Calculated properties

With r²SCAN, we obtain for NaGdCuI5 (C2) a magnetic moment of 0.9 μB per atom.
Calculations on yttrium scandium niobium nitride (YScNb2N4) (#164) with r²SCAN yield a crystallographic density Dx of 6.80 g/cm^3, an energy relative to competing phases of 15 meV atom⁻¹ and a cohesive energy of 6.77 eV per atom.